Simulation summary

At the LAK on r2SCAN geometries level, a Ga atom (bonded to 4 O; 2.72 Å from the defect) at an O vacancy (charge 0; the missing O was bonded to 1 In and 2 Ga; nearest metals Ga at 1.6 Å, In at 1.6 Å, Ga at 2.7 Å, Ga at 3.0 Å and In at 3.2 Å) in amorphous In-Ga oxide (In:Ga = 1:1) (remark: such values missed their lab check; a learned potential made the glass) shows a ⁷¹Ga quadrupolar coupling constant C_Q of -27.2 MHz.

According to r2SCAN, a Ga atom (bonded to 5 O; 4.00 Å from the defect) at an O vacancy (charge +2; the missing O was bonded to 1 In and 2 Ga; nearest metals Ga at 2.2 Å, In at 2.3 Å, Ga at 2.4 Å, Ga at 3.4 Å and Zn at 3.5 Å) in amorphous In-Ga-Zn oxide (In:Ga:Zn = 2:3:1) (remark: such values missed their lab check; a learned potential made the glass) has a ⁷¹Ga quadrupolar coupling constant C_Q of 24.5 MHz and an asymmetry parameter of the nuclear quadrupole interaction of 0.40.

At the r2SCAN level, a Ga atom (bonded to 5 O; 1.96 Å from the defect) at an O vacancy (charge +2; the missing O was bonded to 3 Ga; nearest metals Ga at 2.0 Å, Ga at 2.1 Å, Ga at 2.2 Å, Zn at 2.7 Å and Zn at 3.1 Å) in amorphous phase of In-Ga-Zn-O with 1:2:1 cation stoichiometry (remark: such values missed their lab check; a learned potential made the glass) shows a ⁷¹Ga quadrupolar coupling constant C_Q of 20.0 MHz and an asymmetry parameter of the nuclear quadrupole interaction of 0.33.

At the r2SCAN with semicore states level, a Ga atom (bonded to 6 O at 1.91 to 2.34 Å) in amorphous In-Ga-Zn oxide (In:Ga:Zn = 1:3:2) (defect-free, quenched sample 1) (remark: such values missed their lab check; a learned potential made the glass) shows a ⁷¹Ga quadrupolar coupling constant C_Q of 20.6 MHz.

At the r2SCAN with semicore states level, a Ga atom (bonded to 5 O at 1.86 to 2.13 Å) (the lower in coupling of 2 such) in amorphous phase of In-Ga-Zn-O with 4:1:1 cation stoichiometry (quenched, defect-free, sample ID 4) (remark: such values missed their lab check; a learned potential made the glass) shows a ⁷¹Ga quadrupolar coupling constant C_Q of 6.5 MHz.

At the r2SCAN level, a Ga atom (bonded to 4 O; 3.55 Å from the defect) at an O vacancy holding one H (charge +1; as H on metal; the missing O was bonded to 3 In and 1 Zn; nearest metals Zn at 2.0 Å, In at 2.0 Å, In at 2.7 Å, In at 3.1 Å and Ga at 3.3 Å) in amorphous phase of InGaZnO4 (3 K/ps quench) (remark: such values missed their lab check; a learned potential made the glass) shows a ⁷¹Ga quadrupolar coupling constant C_Q of -11.0 MHz and an asymmetry parameter of the nuclear quadrupole interaction of 0.80.

At the LAK on r2SCAN geometries level, a Ga atom (bonded to 4 O; 3.67 Å from the defect) at an O vacancy (charge 0; the missing O was bonded to 2 In and 2 Zn; nearest metals In at 1.6 Å, Zn at 1.8 Å, Zn at 2.1 Å, In at 2.3 Å and Ga at 3.7 Å) in amorphous phase of In-Ga-Zn-O with 5:1:6 cation stoichiometry (remark: such values missed their lab check; a learned potential made the glass) shows a ⁷¹Ga quadrupolar coupling constant C_Q of 32.3 MHz.

At the HSE06 on r2SCAN geometries level, a Ga atom (bonded to 4 O; 3.78 Å from the defect) at an O vacancy holding one H (charge +1; as H on metal; the missing O was bonded to 1 Ga and 3 Zn; nearest metals Zn at 1.7 Å, Zn at 1.8 Å, Zn at 2.6 Å, Ga at 3.2 Å and Ga at 3.2 Å) in gallium zinc oxide (amorphous, 1 Ga per 1 Zn) (remark: such values missed their lab check; a learned potential made the glass; includes a lasting rearrangement of the glass; the sign means little, as η is near 1) shows a ⁷¹Ga quadrupolar coupling constant C_Q of -28.6 MHz.